Relaxed structures from a DFT study of As on Si's site at the Si core of the basal 90° Shockley partial in SiC (P63mc)

They can include metastable forms and reference structures, such as a clean host or a free molecule. Learned potentials proposed many of the starting structures, and made any amorphous part.

The defect in the dipole's cell (AsC448Si447, charge -2, net moment 1 μB), relaxed in r2SCAN:
896
Lattice="19.5304 -20.1947 -1.4829 17.7455 20.1947 1.5496 0 0 12.3107" pbc="T T T"
C 7.014 -2.981 -0.082
Si 5.337 -2.255 -0.096
C 19.114 -17.969 -0.001
Si 20.906 -17.344 -0.013
C 15.696 -15.424 0.019
C 20.99 -15.449 0.005
Si 17.465 -14.803 0.016
Si 22.779 -14.824 0.005
C 17.503 -12.907 0.026
C 22.818 -12.918 0.025
Si 15.737 -12.279 0.03
Si 21.044 -12.284 0.026
Si 26.391 -12.307 0.044
C 10.429 -10.421 0.031
C 15.737 -10.398 0.04
C 21.054 -10.389 0.038
C 26.401 -10.391 0.047
Si 13.962 -9.784 0.041
Si 19.273 -9.759 0.041
Si 24.621 -9.738 0.043
C 8.648 -7.956 0.006
C 24.618 -7.824 0.049
Si 10.42 -7.362 0.039
C 31.82 -5.317 0.046
Si 6.937 -4.856 -0.031
Si 28.186 -4.551 0.048
C 33.752 -2.813 0.029
C 28.185 -2.579 0.044
Si 31.979 -2.143 0.033
C 13.94 -7.903 0.052
C 19.25 -7.863 0.053
C 29.975 -7.819 0.054
Si 15.695 -7.261 0.057
Si 21.023 -7.226 0.052
Si 26.403 -7.161 0.051
C 10.412 -5.511 0.061
C 15.642 -5.377 0.075
C 20.966 -5.337 0.061
C 26.388 -5.245 0.053
Si 12.138 -4.822 0.08
Si 17.39 -4.727 0.072
Si 22.738 -4.684 0.058
C 12.082 -2.936 0.123
C 17.27 -2.836 0.085
C 22.611 -2.797 0.062
Si 15.478 -2.219 0.105
Si 20.788 -2.183 0.07
Si 26.217 -2.04 0.054
C 15.244 -0.334 0.13
C 20.549 -0.303 0.073
C 25.824 -0.203 0.061
Si 18.756 0.322 0.087
Si 10.32 -2.41 0.152
Si 13.422 0.278 0.184
C 9.896 -0.575 0.449
C 8.309 -0.56 1.102
Si 7.892 -2.393 1.443
C 2.94 -0.318 1.433
Si 4.763 0.293 1.377
C 4.943 2.185 1.44
Si 6.78 2.77 1.442
Si 18.25 -17.334 1.542
C 23.661 -15.469 1.539
Si 20.113 -14.811 1.547
Si 7.768 -7.356 1.539
C 7.781 -5.498 1.523
C 4.443 -2.877 1.456
Si 2.719 -2.214 1.465
Si 36.696 0.333 1.543
C 6.823 4.679 1.496
Si 10.43 10.448 1.543
C 15.803 12.309 1.538
C 21.101 12.281 1.537
Si 17.586 12.932 1.534
Si 22.873 12.883 1.537
Si 12.244 12.981 1.537
C 17.65 14.823 1.519
C 22.911 14.761 1.516
Si 14.105 15.488 1.523
Si 19.439 15.451 1.511
C 19.564 17.348 1.484
Si 17.819 17.996 1.495
C 18.335 -15.44 1.551
Si 14.832 -14.783 1.561
C 14.859 -12.896 1.568
C 20.155 -12.911 1.562
C 25.491 -12.941 1.576
Si 13.09 -12.28 1.57
Si 18.384 -12.283 1.567
Si 23.715 -12.289 1.568
C 13.088 -10.409 1.577
C 18.39 -10.394 1.578
C 23.727 -10.385 1.579
Si 11.313 -9.814 1.572
Si 16.613 -9.767 1.581
Si 21.944 -9.75 1.579
Si 27.293 -9.736 1.589
C 11.302 -7.949 1.579
C 16.587 -7.876 1.594
C 21.928 -7.848 1.589
C 27.298 -7.811 1.589
Si 13.053 -7.302 1.593
Si 18.351 -7.242 1.594
Si 23.709 -7.199 1.589
Si 29.082 -7.156 1.592
C 13.017 -5.427 1.614
C 18.292 -5.355 1.607
C 23.665 -5.306 1.595
C 29.098 -5.226 1.588
Si 9.543 -4.921 1.601
Si 14.751 -4.754 1.618
Si 20.052 -4.71 1.603
Si 30.932 -4.653 1.585
Si 25.448 -4.627 1.592
C 14.647 -2.861 1.644
C 19.925 -2.82 1.61
C 31.019 -2.762 1.577
C 25.346 -2.737 1.593
Si 18.121 -2.2 1.623
Si 34.68 -2.184 1.564
Si 23.482 -2.144 1.6
Si 29.224 -2.039 1.588
C 17.902 -0.316 1.63
C 23.185 -0.276 1.598
C 34.904 -0.291 1.557
C 29.706 -0.198 1.598
Si 21.402 0.335 1.606
Si 31.451 0.385 1.569
C 10.507 2.086 1.644
C 15.929 2.203 1.63
C 21.238 2.23 1.6
C 31.601 2.277 1.569
C 26.43 2.38 1.591
Si 12.301 2.771 1.638
Si 17.695 2.837 1.612
Si 22.986 2.869 1.592
Si 33.367 2.88 1.564
Si 28.16 3.011 1.592
C 12.235 4.674 1.596
C 17.609 4.727 1.591
C 22.917 4.759 1.582
C 28.179 4.867 1.575
Si 8.628 5.292 1.559
Si 14.019 5.334 1.592
Si 19.378 5.363 1.584
Si 24.667 5.417 1.579
Si 29.948 5.441 1.576
C 8.637 7.224 1.553
C 13.991 7.241 1.572
C 19.337 7.258 1.57
C 24.642 7.294 1.573
C 29.955 7.316 1.579
Si 12.204 7.869 1.566
Si 17.559 7.879 1.569
Si 22.87 7.887 1.569
Si 28.179 7.911 1.578
C 12.207 9.781 1.551
C 17.551 9.771 1.555
C 22.857 9.763 1.558
Si 15.777 10.409 1.552
Si 21.09 10.393 1.553
Si 26.398 10.372 1.566
C 9.558 -3.09 1.663
Si 12.866 -2.261 1.671
Si 16.097 0.308 1.657
Si 26.629 0.504 1.671
C 12.571 -0.378 1.752
Si 10.703 0.185 1.886
Si 7.493 0.207 2.751
C 5.624 -0.36 2.886
Si 6.937 -4.856 3.047
C 7.014 -2.982 2.995
Si 5.337 -2.255 2.982
Si 2.08 0.321 2.983
C 7.687 2.106 2.971
C 2.249 2.214 3.002
Si 4.059 2.828 2.989
Si 5.933 5.337 3.037
Si 22.073 15.42 3.047
C 16.908 17.362 3.039
C 19.113 -17.969 3.077
Si 20.906 -17.345 3.065
C 15.695 -15.425 3.097
C 20.989 -15.45 3.082
Si 17.464 -14.804 3.093
Si 22.779 -14.824 3.082
C 17.502 -12.908 3.104
C 22.818 -12.918 3.103
Si 15.736 -12.28 3.108
Si 21.043 -12.284 3.104
Si 26.391 -12.307 3.122
C 10.429 -10.421 3.108
C 15.737 -10.398 3.118
C 21.054 -10.389 3.116
C 26.401 -10.391 3.125
Si 13.962 -9.784 3.118
Si 19.273 -9.759 3.119
Si 24.621 -9.739 3.12
C 8.648 -7.956 3.084
C 13.94 -7.903 3.13
C 19.25 -7.863 3.131
C 24.617 -7.825 3.127
C 29.975 -7.819 3.132
Si 10.42 -7.362 3.117
Si 15.695 -7.261 3.135
Si 21.023 -7.226 3.13
Si 26.402 -7.162 3.128
C 10.412 -5.511 3.138
C 20.965 -5.338 3.139
C 31.82 -5.317 3.124
C 26.385 -5.248 3.13
Si 17.39 -4.727 3.149
Si 22.737 -4.684 3.135
Si 28.182 -4.552 3.128
C 22.611 -2.797 3.138
C 33.752 -2.813 3.107
C 28.174 -2.587 3.123
Si 20.788 -2.183 3.146
Si 31.979 -2.143 3.114
Si 26.203 -2.047 3.138
C 20.549 -0.302 3.147
C 32.276 -0.262 3.107
Si 34.054 0.346 3.1
Si 24.009 0.361 3.149
Si 28.77 0.525 3.101
C 34.218 2.24 3.101
C 23.852 2.258 3.133
C 29.01 2.395 3.114
Si 9.544 2.695 3.136
Si 20.351 2.849 3.138
Si 25.569 2.948 3.131
Si 30.761 2.93 3.111
C 9.528 4.629 3.115
C 14.931 4.711 3.135
C 20.27 4.738 3.124
C 25.543 4.823 3.119
C 30.816 4.813 3.112
Si 11.32 5.301 3.127
Si 16.708 5.354 3.127
Si 22.031 5.376 3.119
Si 27.3 5.453 3.118
C 11.31 7.224 3.107
C 16.669 7.253 3.11
C 21.993 7.266 3.109
C 27.294 7.321 3.116
Si 9.531 7.873 3.092
Si 14.885 7.875 3.108
Si 20.22 7.88 3.107
Si 25.519 7.902 3.111
C 9.538 9.794 3.082
C 14.883 9.773 3.093
C 20.207 9.766 3.094
C 25.511 9.768 3.105
Si 13.106 10.421 3.088
Si 18.439 10.403 3.091
Si 23.739 10.38 3.096
C 13.13 12.33 3.077
C 18.46 12.298 3.075
C 23.74 12.256 3.08
Si 14.922 12.947 3.075
Si 20.236 12.916 3.072
C 14.983 14.84 3.063
C 20.293 14.806 3.053
Si 16.783 15.466 3.056
C 15.642 -5.376 3.152
Si 12.138 -4.822 3.157
C 12.082 -2.935 3.201
C 17.27 -2.835 3.163
Si 10.32 -2.41 3.23
Si 15.478 -2.219 3.182
C 15.244 -0.334 3.207
C 25.754 -0.225 3.169
Si 18.756 0.322 3.162
C 13.239 2.171 3.188
C 18.594 2.216 3.151
Si 15.015 2.819 3.166
Si 13.422 0.278 3.262
C 9.896 -0.575 3.527
C 8.31 -0.56 4.18
C 4.443 -2.877 4.533
Si 7.892 -2.393 4.521
Si 2.719 -2.214 4.543
C 2.94 -0.318 4.511
Si 4.763 0.293 4.455
C 4.943 2.185 4.518
Si 6.78 2.77 4.52
Si 18.248 -17.334 4.619
C 23.661 -15.469 4.617
C 18.334 -15.441 4.629
Si 14.831 -14.784 4.638
Si 20.113 -14.812 4.625
C 14.859 -12.896 4.645
C 20.154 -12.912 4.64
Si 13.09 -12.281 4.647
Si 18.384 -12.284 4.644
Si 23.715 -12.289 4.646
Si 11.313 -9.814 4.65
Si 7.768 -7.356 4.617
C 7.781 -5.498 4.6
Si 34.679 -2.184 4.643
C 34.902 -0.292 4.636
C 29.66 -0.187 4.634
Si 36.694 0.332 4.621
Si 31.418 0.379 4.641
C 31.596 2.273 4.646
Si 33.36 2.877 4.641
C 6.823 4.679 4.574
Si 8.628 5.292 4.637
C 8.638 7.224 4.631
C 13.991 7.241 4.649
C 19.337 7.258 4.648
Si 12.204 7.869 4.644
Si 17.559 7.879 4.646
Si 22.87 7.887 4.647
C 12.207 9.781 4.629
C 17.551 9.771 4.632
C 22.856 9.763 4.636
Si 10.43 10.448 4.621
Si 15.777 10.409 4.629
Si 21.09 10.393 4.631
Si 26.398 10.372 4.644
C 15.803 12.309 4.616
C 21.101 12.281 4.614
Si 17.586 12.932 4.612
Si 22.873 12.883 4.614
Si 12.244 12.981 4.615
C 17.65 14.823 4.597
C 22.911 14.761 4.593
Si 14.104 15.489 4.601
Si 19.439 15.451 4.588
C 19.564 17.348 4.562
Si 17.819 17.996 4.573
C 18.021 19.892 4.56
C 25.491 -12.941 4.654
C 13.088 -10.41 4.654
C 18.39 -10.394 4.656
C 23.727 -10.385 4.656
Si 16.613 -9.767 4.659
Si 21.943 -9.75 4.657
Si 27.292 -9.736 4.666
C 11.302 -7.949 4.656
C 16.587 -7.876 4.671
C 21.927 -7.849 4.667
C 27.298 -7.812 4.667
Si 13.053 -7.302 4.67
Si 18.351 -7.242 4.672
Si 23.708 -7.201 4.667
Si 29.081 -7.155 4.669
C 13.018 -5.427 4.692
C 18.291 -5.355 4.685
C 23.662 -5.308 4.673
C 29.096 -5.227 4.666
Si 9.543 -4.921 4.678
Si 14.751 -4.754 4.696
Si 20.052 -4.71 4.68
Si 25.445 -4.632 4.671
Si 30.929 -4.649 4.662
C 9.558 -3.09 4.741
C 14.647 -2.86 4.721
C 19.925 -2.82 4.687
C 31.012 -2.758 4.653
C 25.338 -2.746 4.674
Si 12.866 -2.261 4.748
Si 18.121 -2.2 4.7
Si 23.477 -2.145 4.678
Si 29.212 -2.02 4.657
C 17.901 -0.316 4.707
C 23.16 -0.278 4.682
Si 16.097 0.309 4.734
Si 21.39 0.336 4.687
Si 26.636 0.504 4.707
C 10.507 2.086 4.722
C 15.929 2.203 4.707
C 21.233 2.231 4.678
C 26.421 2.383 4.668
Si 12.301 2.771 4.715
Si 17.695 2.837 4.689
Si 22.982 2.87 4.67
Si 28.16 2.997 4.656
C 12.235 4.674 4.674
C 17.609 4.727 4.668
C 22.915 4.76 4.66
C 28.178 4.861 4.653
Si 14.019 5.334 4.669
Si 19.378 5.363 4.661
Si 24.665 5.419 4.657
Si 29.945 5.438 4.653
C 24.641 7.296 4.65
C 29.955 7.315 4.657
Si 28.179 7.91 4.656
C 12.572 -0.378 4.829
Si 10.703 0.185 4.964
Si 7.494 0.207 5.829
C 5.624 -0.36 5.964
C 7.687 2.106 6.048
Si 20.906 -17.345 6.142
Si 6.937 -4.856 6.125
C 7.014 -2.982 6.073
Si 5.337 -2.255 6.059
Si 2.08 0.321 6.061
C 2.249 2.214 6.08
Si 4.059 2.828 6.066
Si 5.932 5.337 6.114
Si 20.236 12.916 6.15
C 14.982 14.84 6.141
C 20.293 14.806 6.131
Si 22.073 15.42 6.124
Si 16.783 15.466 6.134
C 16.908 17.362 6.117
C 19.113 -17.969 6.154
C 15.694 -15.425 6.174
C 20.989 -15.45 6.16
Si 17.463 -14.804 6.17
Si 22.779 -14.824 6.16
C 17.502 -12.908 6.181
C 22.818 -12.918 6.18
Si 15.736 -12.28 6.185
Si 21.043 -12.284 6.181
Si 26.391 -12.307 6.2
C 10.429 -10.421 6.186
C 15.737 -10.398 6.195
C 21.053 -10.389 6.194
C 26.401 -10.391 6.202
Si 13.962 -9.784 6.196
Si 19.273 -9.759 6.197
Si 24.621 -9.739 6.198
C 8.648 -7.956 6.162
C 13.94 -7.903 6.208
C 19.249 -7.863 6.208
C 24.617 -7.826 6.205
C 29.975 -7.819 6.209
Si 10.42 -7.362 6.194
Si 15.695 -7.261 6.213
Si 21.022 -7.227 6.208
Si 26.402 -7.163 6.206
C 10.412 -5.511 6.216
C 15.642 -5.376 6.23
C 20.964 -5.338 6.217
C 31.819 -5.316 6.201
C 26.385 -5.25 6.208
Si 12.138 -4.822 6.235
Si 17.39 -4.727 6.227
Si 22.736 -4.686 6.213
Si 28.181 -4.549 6.204
C 17.271 -2.835 6.241
C 22.607 -2.799 6.217
C 33.749 -2.812 6.184
C 28.171 -2.585 6.198
Si 20.785 -2.183 6.225
Si 31.974 -2.141 6.189
Si 26.202 -2.047 6.211
C 20.539 -0.303 6.227
C 32.262 -0.261 6.181
C 25.754 -0.225 6.22
Si 18.751 0.322 6.241
Si 34.044 0.346 6.175
Si 24.007 0.361 6.218
Si 28.775 0.52 6.176
C 18.592 2.216 6.229
C 34.215 2.239 6.177
C 23.848 2.258 6.209
C 29.007 2.392 6.19
Si 9.544 2.695 6.214
Si 15.015 2.819 6.244
Si 20.349 2.849 6.217
Si 25.565 2.95 6.203
Si 30.758 2.927 6.186
C 9.528 4.629 6.193
C 14.932 4.711 6.213
C 20.269 4.738 6.202
C 25.541 4.825 6.196
C 30.815 4.812 6.189
Si 11.32 5.3 6.204
Si 16.708 5.353 6.205
Si 22.03 5.377 6.197
Si 27.3 5.451 6.193
C 11.31 7.223 6.184
C 16.669 7.253 6.188
C 21.993 7.266 6.187
C 27.293 7.32 6.194
Si 9.531 7.873 6.17
Si 14.885 7.875 6.186
Si 20.22 7.88 6.185
Si 25.519 7.902 6.189
C 9.538 9.794 6.16
C 14.883 9.773 6.171
C 20.207 9.766 6.172
C 25.511 9.768 6.183
Si 13.106 10.421 6.166
Si 18.439 10.403 6.168
Si 23.739 10.38 6.174
C 13.13 12.33 6.155
C 18.46 12.298 6.153
C 23.74 12.256 6.158
Si 14.922 12.947 6.153
C 12.082 -2.936 6.279
Si 10.32 -2.41 6.308
Si 15.478 -2.219 6.26
C 15.245 -0.334 6.285
Si 13.423 0.278 6.34
C 13.24 2.171 6.265
C 9.896 -0.575 6.604
C 8.31 -0.559 7.258
Si 4.763 0.293 7.533
C 4.443 -2.877 7.611
Si 7.892 -2.393 7.598
Si 2.719 -2.214 7.621
C 2.94 -0.318 7.588
C 4.943 2.185 7.596
Si 6.78 2.77 7.598
C 19.564 17.348 7.64
C 18.022 19.891 7.637
Si 18.25 -17.334 7.696
C 23.661 -15.469 7.694
C 18.335 -15.44 7.706
Si 14.832 -14.783 7.715
Si 20.113 -14.811 7.702
C 14.859 -12.896 7.723
C 20.155 -12.912 7.718
C 25.491 -12.941 7.732
Si 13.09 -12.28 7.724
Si 18.384 -12.283 7.721
Si 23.715 -12.289 7.723
C 13.088 -10.41 7.732
C 18.39 -10.394 7.733
C 23.727 -10.385 7.734
Si 11.313 -9.814 7.727
Si 16.613 -9.767 7.736
Si 21.943 -9.75 7.735
Si 27.292 -9.736 7.744
C 11.302 -7.949 7.734
C 16.587 -7.876 7.749
C 21.927 -7.849 7.744
C 27.298 -7.812 7.745
Si 7.768 -7.356 7.694
Si 13.053 -7.302 7.748
Si 18.351 -7.242 7.75
Si 23.707 -7.201 7.745
Si 29.081 -7.155 7.746
C 7.781 -5.498 7.678
C 29.096 -5.227 7.742
Si 25.444 -4.632 7.747
Si 30.928 -4.649 7.738
C 31.011 -2.758 7.73
C 25.337 -2.747 7.748
Si 34.678 -2.184 7.718
Si 29.212 -2.02 7.731
C 34.901 -0.292 7.71
C 29.657 -0.186 7.725
Si 36.693 0.333 7.697
Si 31.416 0.378 7.722
Si 26.632 0.502 7.742
C 31.595 2.273 7.723
C 26.419 2.384 7.739
Si 22.981 2.87 7.747
Si 33.359 2.877 7.718
Si 28.159 2.995 7.728
C 6.823 4.679 7.651
C 17.609 4.727 7.746
C 22.914 4.76 7.737
C 28.177 4.861 7.731
Si 8.628 5.292 7.715
Si 14.019 5.334 7.747
Si 19.378 5.363 7.74
Si 24.665 5.419 7.734
Si 29.945 5.437 7.729
C 8.638 7.224 7.708
C 13.991 7.241 7.727
C 19.337 7.258 7.726
C 24.641 7.296 7.729
C 29.955 7.314 7.734
Si 12.204 7.869 7.721
Si 17.559 7.879 7.724
Si 22.87 7.887 7.725
Si 28.178 7.91 7.733
C 12.207 9.781 7.706
C 17.551 9.771 7.71
C 22.856 9.763 7.714
Si 10.43 10.448 7.699
Si 15.777 10.409 7.707
Si 21.09 10.393 7.708
Si 26.398 10.372 7.722
C 15.803 12.309 7.693
C 21.101 12.281 7.692
Si 17.586 12.932 7.69
Si 22.873 12.883 7.692
Si 12.244 12.982 7.692
C 17.65 14.823 7.674
C 22.911 14.761 7.671
Si 14.103 15.489 7.678
Si 19.439 15.451 7.666
Si 17.819 17.996 7.65
C 13.018 -5.427 7.77
C 18.292 -5.355 7.762
C 23.662 -5.308 7.75
Si 9.543 -4.921 7.756
Si 14.751 -4.754 7.773
Si 20.052 -4.71 7.759
C 9.558 -3.09 7.818
C 14.648 -2.86 7.799
C 19.925 -2.82 7.766
Si 12.866 -2.261 7.826
Si 18.121 -2.2 7.779
Si 23.476 -2.145 7.754
C 17.901 -0.316 7.788
C 23.156 -0.279 7.754
Si 16.097 0.309 7.813
Si 21.388 0.336 7.763
C 10.507 2.086 7.8
C 15.929 2.203 7.785
C 21.233 2.231 7.756
Si 12.301 2.771 7.793
Si 17.695 2.837 7.768
C 12.235 4.674 7.752
C 12.572 -0.378 7.907
Si 10.703 0.185 8.042
Si 7.493 0.207 8.907
C 5.624 -0.36 9.041
Si 5.337 -2.255 9.137
Si 2.08 0.321 9.138
C 7.687 2.106 9.126
Si 4.059 2.828 9.144
C 19.114 -17.969 9.231
Si 20.906 -17.344 9.22
C 20.99 -15.449 9.237
Si 17.465 -14.803 9.248
Si 22.779 -14.824 9.238
C 8.648 -7.956 9.239
Si 6.937 -4.856 9.202
C 7.014 -2.982 9.151
Si 34.052 0.346 9.25
C 2.249 2.214 9.157
Si 5.932 5.337 9.192
Si 9.531 7.873 9.248
C 9.538 9.794 9.237
C 14.883 9.773 9.248
C 20.207 9.766 9.25
Si 13.106 10.421 9.243
Si 18.439 10.403 9.246
C 13.13 12.33 9.232
C 18.46 12.298 9.231
C 23.74 12.256 9.235
Si 14.922 12.947 9.23
Si 20.236 12.916 9.228
C 14.982 14.84 9.218
C 20.293 14.806 9.209
Si 22.073 15.42 9.202
Si 16.783 15.466 9.211
C 16.907 17.362 9.194
C 15.696 -15.424 9.252
C 17.503 -12.907 9.259
C 22.818 -12.918 9.258
Si 15.737 -12.28 9.262
Si 21.044 -12.284 9.259
Si 26.391 -12.307 9.277
C 10.429 -10.421 9.264
C 15.737 -10.398 9.273
C 21.054 -10.389 9.271
C 26.401 -10.391 9.28
Si 13.962 -9.784 9.273
Si 19.273 -9.759 9.274
Si 24.621 -9.739 9.276
C 13.94 -7.903 9.285
C 19.25 -7.863 9.286
C 24.617 -7.825 9.282
C 29.975 -7.819 9.287
Si 10.42 -7.362 9.272
Si 15.695 -7.261 9.29
Si 21.023 -7.226 9.285
Si 26.402 -7.162 9.284
C 10.412 -5.511 9.293
C 15.642 -5.376 9.308
C 20.965 -5.338 9.294
C 31.82 -5.317 9.278
C 26.385 -5.248 9.286
Si 12.138 -4.822 9.313
Si 17.39 -4.727 9.305
Si 22.737 -4.684 9.291
Si 28.182 -4.552 9.279
C 17.27 -2.835 9.319
C 22.61 -2.797 9.296
C 33.751 -2.813 9.261
C 28.173 -2.586 9.274
Si 15.478 -2.219 9.338
Si 20.788 -2.182 9.304
Si 31.978 -2.143 9.263
Si 26.202 -2.046 9.281
C 20.547 -0.302 9.309
C 32.272 -0.262 9.256
C 25.741 -0.226 9.266
Si 18.755 0.322 9.321
Si 24.002 0.361 9.286
Si 28.759 0.522 9.257
C 13.239 2.171 9.343
C 18.594 2.216 9.308
C 34.217 2.24 9.254
C 23.85 2.259 9.285
C 29.007 2.393 9.266
Si 9.544 2.695 9.292
Si 15.015 2.819 9.322
Si 20.351 2.849 9.295
Si 25.567 2.949 9.275
Si 30.76 2.928 9.261
C 9.528 4.629 9.271
C 14.932 4.711 9.29
C 20.27 4.738 9.28
C 25.542 4.824 9.274
C 30.815 4.812 9.267
Si 11.32 5.3 9.282
Si 16.708 5.354 9.283
Si 22.031 5.376 9.275
Si 27.299 5.453 9.268
C 11.31 7.223 9.262
C 16.669 7.253 9.266
C 21.993 7.266 9.265
C 27.294 7.321 9.271
Si 14.885 7.875 9.263
Si 20.22 7.88 9.263
Si 25.519 7.902 9.267
C 25.511 9.768 9.261
Si 23.739 10.38 9.251
C 12.082 -2.935 9.356
Si 10.32 -2.41 9.385
C 15.244 -0.334 9.363
Si 13.422 0.279 9.417
C 9.896 -0.575 9.682
C 8.31 -0.56 10.335
Si 4.763 0.293 10.61
C 4.443 -2.877 10.688
Si 7.892 -2.393 10.676
Si 2.719 -2.214 10.698
C 2.94 -0.318 10.665
C 4.943 2.185 10.673
Si 6.78 2.77 10.675
C 6.823 4.679 10.729
C 22.911 14.761 10.749
Si 19.439 15.451 10.744
C 19.564 17.348 10.717
Si 17.819 17.996 10.728
C 18.021 19.892 10.714
Si 18.251 -17.333 10.774
C 23.661 -15.469 10.772
C 18.335 -15.44 10.784
Si 14.835 -14.78 10.793
Si 20.114 -14.811 10.78
C 14.86 -12.894 10.801
C 20.155 -12.911 10.795
C 25.491 -12.941 10.809
Si 13.091 -12.279 10.802
Si 18.384 -12.283 10.799
Si 23.715 -12.289 10.801
C 13.088 -10.409 10.81
C 18.39 -10.393 10.811
C 23.727 -10.385 10.812
Si 11.313 -9.814 10.805
Si 16.613 -9.767 10.814
Si 21.944 -9.75 10.812
Si 27.293 -9.736 10.822
C 11.302 -7.949 10.812
C 16.587 -7.876 10.827
C 21.928 -7.848 10.822
C 27.298 -7.811 10.822
Si 7.768 -7.356 10.772
Si 13.053 -7.302 10.826
Si 18.351 -7.242 10.827
Si 23.709 -7.199 10.822
Si 29.081 -7.155 10.824
C 7.781 -5.498 10.756
C 13.017 -5.427 10.847
C 18.292 -5.355 10.84
C 23.665 -5.306 10.828
C 29.097 -5.226 10.82
Si 9.543 -4.921 10.834
Si 20.052 -4.71 10.836
Si 30.932 -4.653 10.816
Si 25.448 -4.627 10.826
C 19.925 -2.82 10.844
C 31.018 -2.761 10.807
C 25.345 -2.738 10.829
Si 34.68 -2.184 10.796
Si 23.481 -2.144 10.833
Si 29.222 -2.039 10.801
C 23.181 -0.277 10.84
C 34.904 -0.291 10.788
C 29.699 -0.197 10.768
Si 21.401 0.335 10.845
Si 36.695 0.333 10.774
Si 31.447 0.384 10.796
Si 26.622 0.503 10.758
C 21.237 2.23 10.835
C 31.6 2.276 10.8
C 26.428 2.381 10.814
Si 17.695 2.837 10.845
Si 22.985 2.869 10.825
Si 33.366 2.879 10.795
Si 28.159 3.009 10.792
C 12.235 4.674 10.829
C 17.609 4.727 10.824
C 22.916 4.759 10.816
C 28.179 4.866 10.809
Si 8.628 5.292 10.792
Si 14.019 5.334 10.825
Si 19.378 5.363 10.817
Si 24.667 5.417 10.813
Si 29.947 5.441 10.806
C 8.637 7.224 10.786
C 13.991 7.241 10.805
C 19.337 7.258 10.803
C 24.642 7.295 10.807
C 29.955 7.316 10.812
Si 12.204 7.869 10.799
Si 17.559 7.879 10.802
Si 22.87 7.887 10.802
Si 28.179 7.911 10.811
C 12.207 9.781 10.784
C 17.551 9.771 10.788
C 22.857 9.763 10.792
Si 10.43 10.448 10.776
Si 15.777 10.409 10.785
Si 21.09 10.393 10.786
Si 26.398 10.372 10.799
C 15.803 12.309 10.771
C 21.101 12.281 10.77
Si 17.586 12.932 10.767
Si 22.873 12.883 10.77
Si 12.244 12.981 10.769
C 17.65 14.823 10.752
Si 14.104 15.489 10.756
Si 14.751 -4.754 10.851
C 9.558 -3.09 10.896
C 14.647 -2.861 10.877
Si 12.866 -2.261 10.904
Si 18.121 -2.2 10.856
C 17.902 -0.316 10.865
Si 16.097 0.308 10.891
C 10.507 2.086 10.877
C 15.929 2.203 10.863
Si 12.301 2.771 10.871
C 12.572 -0.378 10.985
Si 10.703 0.185 11.119
Si 7.493 0.207 11.984
C 5.624 -0.36 12.119
Si 2.081 0.321 12.216
C 7.686 2.106 12.204
C 2.249 2.214 12.235
Si 4.059 2.828 12.221
C 32.277 -0.261 12.336
Si 34.057 0.346 12.33
As 28.75 0.503 12.339
C 34.219 2.24 12.332
C 29.02 2.43 12.345
Si 30.782 2.94 12.341
C 9.528 4.629 12.349
C 30.818 4.817 12.345
Si 5.933 5.337 12.27
Si 27.3 5.454 12.348
C 11.31 7.224 12.34
C 16.669 7.253 12.343
C 21.993 7.265 12.343
C 27.294 7.322 12.349
Si 9.531 7.873 12.325
Si 14.885 7.875 12.341
Si 20.22 7.88 12.34
Si 25.52 7.902 12.345
C 9.538 9.794 12.315
C 14.883 9.773 12.326
C 20.207 9.766 12.327
C 25.511 9.768 12.338
Si 13.106 10.421 12.321
Si 18.439 10.403 12.324
Si 23.739 10.38 12.329
C 13.13 12.33 12.31
C 18.46 12.298 12.308
C 23.74 12.256 12.313
Si 14.922 12.947 12.308
Si 20.236 12.916 12.305
C 14.983 14.84 12.296
C 20.293 14.806 12.286
Si 22.073 15.42 12.28
Si 16.783 15.466 12.289
C 16.908 17.362 12.272
Si 24.045 0.364 12.372
C 13.239 2.171 12.421
C 18.594 2.216 12.385
C 23.858 2.258 12.364
Si 9.544 2.695 12.37
Si 15.015 2.819 12.399
Si 20.352 2.849 12.372
Si 25.575 2.943 12.358
C 14.931 4.711 12.368
C 20.27 4.738 12.358
C 25.546 4.82 12.352
Si 11.32 5.301 12.36
Si 16.708 5.354 12.36
Si 22.031 5.376 12.353
C 18.022 19.892 13.792
